Computed values

| Formula | Space group | Case | Functional | Result |
|---|---|---|---|---|
| Ca-Zn-Al compound Ca$_{2}$Zn$_{3}$Al$_{5}$ | Ibam | - | r2SCAN meta-GGA | bulk elastic modulus 66 GPa |
| Br$_{3}$F$_{13}$Sr$_{2}$ | P$\bar{1}$ | gap: own, wavelength: 589, thickness: 500 | r2SCAN meta-GGA | calculated E$_{P}$ at the smallest direct gap 0.00 eV |
| cadmium arsenide CdAs$_{4}$ | P4$_{1}$2$_{1}$2 | - | r²SCAN+rVV10 | density 5.67 g/cc; decomposition energy ΔE$_{d}$ (compound minus competing phases) -1 meV/atom; cohesive energy 2.79 eV atom⁻¹ |
| barium strontium bismuth fluoride Ba$_{6}$SrBi$_{3}$F$_{8}$ | P4/mmm | wavelength: 633, thickness: 10 | PBEsol, from the optical spectrum | free-carrier plasma energy 3.53 eV |